hexagonal La2O3 (space group P-3m1); r2SCAN meta-GGA; bulk modulus B 122 GPa [experiment: bulk modulus 113 GPa (A-type hexagonal)]
IrSn (space group P-3m1); optPBE-vdW; N(E) within ~0.4 eV of EF 0.428 states/eV per atom
Ta2W4CN5 (space group P3m1); SevenNet-0 (machine-learned potential); elastic stiffness c44 55.20 GPa; Hill-averaged Poisson ratio 0.371
Mg5Ga2 (space group C2/c), Cd substituting for Ga, 1 in 8; DFT (PBEsol); substitution energy E_sub 0.3 eV
NbGeTe4, sheet; HISS; work function Φ 4.7 eV
Pt4AgCu5(101) surface (space group P4/mmm), 10.8 Å thick film; HSE06 hybrid DFT; theoretical energy band gap 0.0 eV
RhPdGa (space group I4mm), Co_Pd, on 1 of 9 sublattice sites; r²SCAN+rVV10; substitution energy E_sub 0.8 eV
half-Heusler MgPdSb(110) surface (space group F-43m), 6.6 Å thick film; SevenNet-l3i5 (machine-learned potential); surface energy γ 0.7 J/m^2
TaMo2CrN2 (space group P4mm); r²SCAN+rVV10; N(E) within ~0.4 eV of EF 0.367 states/eV per atom; spin polarisation in the vicinity of the Fermi level 18.28 %; maximum site-projected spin moment 2.356 μ_B
In2GaSb3 (space group P3m1), Se_Sb (site 4 of 6), on 1 of 18 sublattice sites; SG4; theoretical gap between the highest occupied and lowest unoccupied levels 0.000 eV
Mg4Pt5Sn6 (space group Cm), neutral Mg vacancy (site 4 of 4), 45-atom cell, from the pure elements; r2SCAN meta-GGA; formation energy E_f 2.4 eV
YBiNb2O8 (space group I-4); DFT (PBEsol); electron effective mass m* 1.64 m₀
HfTi2Te6, V substituting for Ti in a sheet, 1 in 8; DFT (PBEsol) (remark: doubtful: it includes the strain energy of another functional's geometry); substitution energy E_sub 1.2 eV
SiS2 (space group P21/c), Te_S (site 2 of 2), on 1 of 24 sublattice sites; HSE06+D3(BJ); theoretical width of the largest electronic gap close to EF 3.272 eV; theoretical gap between the highest occupied and lowest unoccupied levels 3.272 eV
Sn7SiGe8 (space group P1), neutral Ge vacancy (site 6 of 8), 32-atom cell, from the pure elements; r2SCAN meta-GGA (remark: doubtful); formation energy E_f 2.3 eV
Ta3Nb5(110) surface (space group P4/mmm), 9.3 Å thick film; r²SCAN+D3(BJ)-ATM; work function Φ 4.7 eV
Ga3Al2P3Sb2 (space group Imm2); HISS; electron effective mass m* 0.37 m₀
TiSnS4 (space group P21/c); r²SCAN+SOC; N(E) within ~0.4 eV of EF 0.304 states/eV per atom
TiAl7 (space group P2/m), neutral Al_Ti, 32-site supercell; HSE06 hybrid DFT; N(E) within ~0.4 eV of EF 0.372 states/eV per atom
LaY3As4 (space group Cmmm); HSE06 hybrid DFT; N(E) within ~0.4 eV of EF 0.062 states/eV per atom
Cr2InCl6 (space group P-31m); DFT (PBEsol); shear sound speed (polycrystalline) 1.469 km/s; elastic-constant Debye temperature TD 167.6 K
SrFeRhAs2 (space group I-4m2), neutral Rh_Fe, 25-atom supercell, elemental reference states; DFT (PBEsol); formation energy E_f -0.8 eV
HfZr3Bi4 (space group Pmmn), Sn_Bi (site 1 of 3), on 1 of 16 sublattice sites; MS0; N(E) within ~0.4 eV of EF 0.578 states/eV per atom
Sn2PbCd2S5 (space group C2/m); DFT (PBEsol); V/N 23 Å^3/atom